* BN/CuBiP2Se6 heterostructure (monolayer on polar monolayer), √7×√7 on 1×1 cells, rotated by 19°, the polar layer strained to fit, as the polar layer's dipole switches from away from BN to toward it: rev-vdW-DF2 with spin-orbit coupling (remark: not checked against measurements) variation of the average electric potential at the BN atomic positions, measured from the corresponding polar-layer average 0.298 V
* GaN, Ga-site Cr, charge 0, spin 3/2, about C1 symmetry, nucleus: Ga with 4 N at 1.94 to 1.96 Å, 3.16 Å from the atom with the most spin: r2SCAN on HSE06 geometries ⁶⁹Ga nuclear quadrupole coupling eQV_zz/h 4.89 MHz, integrated spin magnetization in the atom's Voronoi volume 0.006 electrons
* non-crystalline Al2O3 carrying 7.2 fluorine atoms per nm² of surface, intact adsorbed EtSH, surface coverage 0.90 nm⁻²: r2SCAN on r2SCAN+rVV10 geometries (remark: one small patch, and a learned potential made the glass; the surface is metastable, as it has a lower form; a bond of the surface opens) adsorbate-induced vacuum level shift relative to the adsorbate-free surface -0.84 eV
* the gas-phase dissociative ionization e⁻ + Hf(NMe2)3(OEt) → Hf(NMe2)2(OEt) + NMe2⁺ + 2 e⁻: r2SCAN-D4//ωB97X-D3(BJ) (remark: not checked against measurements; a ground state's spin is unsure; the ion is taken intact, though it has a lower isomer) thermodynamic energy threshold E_thr at 0 K 12.43 eV
* m-ZrO2, O-site Cl, charge 0, spin 1/2, on the O site with 3 Zr at a mean 2.09 Å, about C1 symmetry, nucleus: Zr with 7 O at 2.06 to 2.30 Å, 3.3 Å from the atom with the most spin: DD-PBE0 on HSE06 geometries (remark: not checked against measurements) quadrupole interaction constant eQV_zz/h for zirconium-91 -20.7 MHz
* glassy Ga2O3, O atom (neighbours Ga at 1.80 Å (which has 4 O), Ga at 1.87 Å (4 O), Ga at 1.93 Å (4 O); 2.11 Å from the defect) at an O vacancy holding one H (charge -1; as H on metal; the missing O was bonded to 3 Ga; nearest metals Ga at 1.6 Å, Ga at 1.9 Å, Ga at 2.4 Å, Ga at 3.2 Å and Ga at 3.5 Å): HSE06 ΔSCF on r2SCAN geometries (remark: not checked against measurements; a learned potential made the glass; metals trap two of the electrons, and in HSE06 such forms are almost never as stable as charge +1; without the cell's charged background, about 0.2 eV higher per unit of positive charge) oxygen 1s core-level binding energy minus its mean value in the film without defects 0.10 eV
* a 4-atom Co cluster on TiN(111), with a full layer of O in the places of the next N, lowest form found, unreacted with the surface: RPBE (remark: the same calculation in r2SCAN+rVV10 missed its lab check; an idealized termination) energy gain per atom on clustering of isolated adatoms (positive if clustering is favorable) 0.33 eV, energy per metal atom referenced to the bulk phase of the metal 1.94 eV, binding energy per atom relative to free atoms (positive = bound) 2.41 eV, ΔE of fission into supported clusters of size 2 and 2 2.04 eV
* one Ga atom filling a single Co vacancy 2.1 Å beneath the Al/Co-terminated (110) facet of CoAl: RPBE on rescaled rev-vdW-DF2 geometries (remark: the same calculation in rev-vdW-DF2 missed its lab check on pure metals; run without spin, though it may be magnetic; metastable, as a structure with a displaced host atom lies lower) energy to replace one cobalt atom with gallium, referred to gaseous GaH3 less 3/2 H2 and to ferromagnetic solid cobalt 0.08 eV, E_segr from a like site at 4.1 Å depth to this site (negative if exothermic) -0.77 eV
* BaAu2Sb2 (#11), DFT-r2SCAN optimised structure, b0 < a0 < c0: r2SCAN + Boltzmann transport with a constant mean free path (remark: this method missed its lab check; without dispersion, so weakly bound layers or chains may lie too far apart; so anisotropic that a polycrystal's value can lie far from the mean) apparent carrier concentration from the magnitude of the mean Hall coefficient at 295 K 1.82 ×10²² cm⁻³, Hall mobility at 295 K normalized to a 1 nm mean free path 1.45 cm2/V·s
* reaction SiH3SiH2SiH2* → SiH2SiH2* + SiH3* on Si/Ti-terminated C54-TiSi2(131) (axes a < b < c): harmonic transition-state theory on rev-vdW-DF2 (remark: this method missed its lab check on barriers; a bond is so stretched that an adsorbate may be little more than its pieces; the path may not begin at the reactant's pose) log₁₀ of the forward rate constant kf (s⁻¹) at 200 °C 7.5, log₁₀ of the forward rate constant kf (s⁻¹) at 300 °C 8.4, log₁₀ of the forward rate constant kf (s⁻¹) at 400 °C 9.1
* gaseous CBrI2, name: bromodiiodomethyl radical: ωB97X-D3(BJ) harmonic frequency 1 of 6 (lowest to highest) 114 cm-1, harmonic frequency 2 of 6 (lowest to highest) 127 cm-1, harmonic frequency 3 of 6 (lowest to highest) 134 cm-1, harmonic frequency 4 of 6 (lowest to highest) 247 cm-1, harmonic frequency 5 of 6 (lowest to highest) 792 cm-1, harmonic frequency 6 of 6 (lowest to highest) 820 cm-1
* Si4O5N2 with an amorphous structure, reaction Si-N + H2O → Si-OH + H-N of one molecule with one Si-N bond, N bound to 3 Si is displaced from Si with 2 O and 2 N ligands, at a single representative 1.73 Å bond forming Si–N–Si angles of 131° and 131°: r2SCAN on r2SCAN+rVV10 geometries (remark: barely checked against measurements; a learned potential made the glass; probably about 0.2 eV too low, to judge by coupled cluster on molecules; the attacked bond doesn't fully break; a higher saddle may lie on the way) transition state energy ETS (referenced to the free gas and pristine glass) 1.55 eV, activation energy relative to the molecule's lowest-energy state next to the bond 2.04 eV
* an isolated pair of neutral V and Ga atoms, lowest electronic state found, the interaction energy over the bare nuclei's repulsion: scalar-relativistic r2SCAN (remark: not checked against measurements; r2SCAN's free V atom has a configuration that isn't the lowest in CCSD(T)) interatomic screening function at 1.5 Å separation 0.00152, interatomic screening function at 1.6 Å separation 0.00103, interatomic screening function at 1.8 Å separation 0.000311, interatomic screening function at 2 Å separation -9.59e-05, interatomic screening function at 2.2 Å separation -0.000308
* Me2AlCl on bare IrO2(110), molecular adsorption, coverage 0.83 nm⁻²: r2SCAN+rVV10 (remark: the thin slab distorts; at best metastable, as a reacted form is lower in r2SCAN+rVV10) q_ads (Bader, net) 0.33 e, ΔWF on adsorption 0.11 eV
* gas-phase DEA reaction ZrBr2 + e⁻ → ZrBr⁻ + Br: r2SCAN-D4//ωB97X-D3(BJ) (remark: not checked against measurements) thermodynamic energy threshold E_thr at 0 K 3.71 eV
* ion-pair production in the gas phase (e + Rh(CO)(N2) → N2⁺ + Rh(CO)⁻ + e): B2GP-PLYP-D3(BJ)//ωB97X-D3(BJ) (remark: not checked against measurements) thermodynamic energy threshold E_thr at 0 K 14.88 eV
* CH3CNCH2 adsorbed on Al/Ir-terminated IrAl(110): RPBE//rev-vdW-DF2 (remark: the same calculation in rev-vdW-DF2 missed its lab check) formation energy relative to CH4(g), NH3(g) and H2(g) 4.55 eV
* monoclinic HfO2 (#14), interstitial Mn atom: r2SCAN meta-GGA (remark: a lower state may be missing) local magnetic moment on the Mn atom in charge state +4, within its PAW sphere 2.68 μ_B, local magnetic moment on the Mn atom in charge state +3, within its PAW sphere 3.53 μ_B, local magnetic moment on the Mn atom in charge state +2, within its PAW sphere 2.81 μ_B, local magnetic moment on the Mn atom in charge state 0, within its PAW sphere 2.93 μ_B, local magnetic moment on the Mn atom in charge state -1, within its PAW sphere 2.38 μ_B, local magnetic moment on the Mn atom in charge state -2, within its PAW sphere 1.40 μ_B
* hydroxylated wurtzite ZnO(0001), with 5.6 bridging OH per nm², Cl atom (bonded to Mo, and to Zn of the surface; Cl-Mo 2.69 Å, Cl-surface Zn 2.34 Å) of intact adsorbed MoO2Cl2, coverage 0.92 per nm²: r2SCAN on r2SCAN+rVV10 geometries (remark: the slab has an unscreened polarization field; partly dissociated, with a bond stretched by over 18%; a bond of the surface opens) net Bader charge of the chlorine atom in the ground state -0.65 e, Bader atomic charge q(Cl) in the core-hole final state, hole charge counted 0.03 e, Bader electrons gained by the adsorbate upon core-hole creation (overestimates the charge transfer) 0.22
* YCo2B2 (#139), relaxed using the r2SCAN functional: LAK + Boltzmann transport with a constant mean free path (remark: the same calculation in r2SCAN missed its lab check) apparent carrier concentration from the magnitude of the mean Hall coefficient at 295 K 3.20 ×10²² cm⁻³, Hall mobility at 295 K normalized to a 1 nm mean free path 1.38 cm2/V·s
* a-InZnO (In:Zn = 5:1), O atom (of a hydroxyl; neighbours In at 2.14 Å (which has 5 O), Zn at 2.46 Å (5 O), In at 2.48 Å (6 O), In at 2.52 Å (6 O); H at 1.012 Å; 1.01 Å from the defect) at interstitial H (charge -1; as a hydroxyl; nearest metals In at 2.6 Å, In at 2.7 Å, In at 2.8 Å, In at 2.9 Å and In at 2.9 Å): r2SCAN ΔSCF (remark: a learned potential made the glass; it may ionize in a larger cell; metals trap two of the electrons, and in HSE06 such forms are almost never as stable as charge +1; includes a lasting rearrangement of the glass; without the cell's charged background, about 0.2 eV higher per unit of positive charge) oxygen 1s core-level binding energy minus its mean value in the film without defects 1.41 eV
* WF5(NH2) → WF5 + NH2 (gas phase): r2SCAN-D4//ωB97X-D3(BJ) (remark: not checked against measurements) ΔE_diss(0 K) 3.54 eV
* Ga solute atom in the Σ9 (221)/[1-10] symmetric tilt GB of face-centred cubic Ag, area per solute atom of 0.76 nm²: DFT (PBEsol) (remark: the same calculation in r2SCAN missed its lab check) segregation energy at the most stable site, relative to a substitutional site in bulk Ag (negative = favorable segregation) -0.25 eV
* Ru cluster with 5 atoms on Cu(111), lowest in energy among the flat-lying isomers: r2SCAN+rVV10 shortest Ru-Ru distance in the cluster 2.34 Å, shortest distance to a surface Cu atom 2.47 Å, total Bader charge of the cluster -0.06 e, Σm_Hirshfeld over the cluster atoms (spin only) 7.9 μ_B, cluster–support adhesion energy, E_adh (gas-phase cluster fixed in the adsorbed geometry as reference, positive for binding) 11.02 eV
* amorphous InGaZnO4 quenched at 3 K/ps, In atom (neighbours O at 2.11, 2.12, 2.18 and 2.47 Å; H at 1.76 Å; nearest metal Zn at 3.30 Å; 1.76 Å from the defect) at an O vacancy holding two H (charge 0; as two H on metals; the missing O was bonded to 1 In, 1 Ga and 2 Zn; nearest metals Ga at 1.9 Å, Zn at 2.2 Å, In at 2.4 Å, Zn at 2.5 Å and Ga at 3.5 Å): LAK ΔSCF on r2SCAN geometries (remark: not checked against measurements; a learned potential made the glass) indium 3d core-level binding energy minus its mean value in the film without defects -0.04 eV
* gas-phase dissociation GeMe3(iPr) → GeMe3 + iPr: PBE0-D3(BJ)//ωB97X-D3(BJ) (remark: not checked against measurements) ΔE_diss(0 K) 2.99 eV
* atomic Cl adsorbed on Ru(0001), with a quarter layer of O in hcp hollows (2×2), coverage of 0.99 nm⁻²: RPA@PBEsol//r2SCAN+rVV10 (remark: not checked against measurements) energy of adsorption, negative when adsorption is favorable -2.94 eV
* D513 Cu2Al3(11-20) with one adsorbed Cl atom per cell, surface cell area 142 Å²: r2SCAN meta-GGA (remark: not checked against measurements; a wider cell would probably scatter more) share of surface-reflected electrons that conserve k∥ 0.85, interband share of electron reflection 0.12
* freestanding (100)-oriented Hf0.5Zr0.5O2 thin film 6 cation layers thick, cut from the ferroelectric orthorhombic Pca2_1 phase, polar axis: c, cation order: alternating Hf/Zr planes, biaxial strain: +1.5%, adsorbates: none: one-shot HSE06 on r2SCAN+rVV10 orbitals and geometries (remark: this method missed its lab check; it may have no barrier to the lower form; only metastable; the k-mesh can miss a band edge) ionization energy from the bulk VBM at the positive polar surface 8.45 eV, IP (bulk VBM, P⁻ surface) 8.62 eV
* gaseous InMe3(OMe2)⁻, doublet, in loosely held pieces, anion of: (dimethyl ether)trimethylindium: ωB97X-D3(BJ) (remark: the ion is at best metastable) In partial atomic charge (Hirshfeld) 0.09 e, Hirshfeld spin on In 0.74
* gas-phase ion-pair formation e⁻ + PCl2(OEt) → PCl(OEt)⁺ + Cl⁻ + e⁻: ωB97M-V//ωB97X-D3(BJ) (remark: not checked against measurements) thermodynamic energy threshold E_thr at 0 K 7.29 eV
* gaseous [Mo(NH2)5]2: ωB97M(2)//PBE0-D3(BJ) (remark: a ground state's spin is unsure) S–T gap (positive when the singlet is lower) 0.2 kJ mol⁻¹